Computed values

| formula | system | method | remark | result |
|---|---|---|---|---|
| Al substituting for Ni at the Σ5 (310)[001] symmetric tilt grain boundary in fluorite NiSi2 | one solute atom per 0.92 nm² | DFT (r2SCAN) | not checked against measurements | segregation energy from a substitutional site in bulk NiSi2 (negative if bound) (most stable site) -2.14 eV |
| S substituting for Si at the coincidence interface of Si-terminated NiSi2(111) with Ti-terminated TiN(111) | solute on the most open Si site, one per 0.88 nm², 7:12 cell match, 10.9° rotation, TiN strain -2.8% and -2.8% | DFT (r2SCAN) | not checked against measurements; an idealized interface, with no sites tried inside the TiN | segregation energy from a substitutional site in bulk NiSi2 (negative if bound) -1.43 eV |